First-principles data

| Formula | System | Theory | Remark | ¹⁷O quadrupole coupling constant (C_Q) [MHz] |
|---|---|---|---|---|
| a-InGaZnO4 obtained at a quenching rate of 270 K ps⁻¹ | O atom (bonded to 1 In, 1 Ga and 1 Zn at 1.91 to 2.05 Å), defect-free, quenched sample 8 | r2SCAN with semicore states | such values missed their lab check; a learned potential made the glass | 4.96 |